{"compound": "RhSi/AlGaAs2(110) interface", "method": "r²SCAN with HSE06 band edges", "remark": "this method failed a lab check: a barrier's change between two contacts on one III–V crystal; this method failed a lab check: a barrier's change between two nitrides or other such compounds on Si or Ge", "n-type Schottky barrier [eV]": 0.95, "p-type Schottky barrier [eV]": 0.79}
{"compound": "Si(001) channel with an epitaxial HfO2 dielectric, with 6 added O atoms", "method": "r²SCAN with HSE06 band edges", "remark": "this method failed its lab check", "valence band offset (barrier for holes) [eV]": 4.53, "CBM of HfO2 above the VBM of Si [eV]": 0.97}
{"compound": "ScB12/AlGaN2(0001) interface", "method": "r2SCAN", "interfacial energy [J/m2]": 0.26}
{"compound": "TiN(001) (rock salt type)/V(110) interface", "method": "r²SCAN+rVV10", "ideal work of separation [J/m2]": 3.58, "W_adh (upper limit 2 × metal surface energy) [J/m2]": 3.58, "contact angle θ [°]": 77, "interfacial spacing d [Å]": 1.89}